DFT results

ordered Zn0.5Cd0.5Rh2O4 (F-43m)
functional: DFT-r2SCAN
remark: doubtful: it includes the strain energy of another functional's geometry
excess enthalpy over a mechanical mixture of Fd-3m ZnRh2O4 and Fd-3m CdRh2O4: 14.49 meV atom⁻¹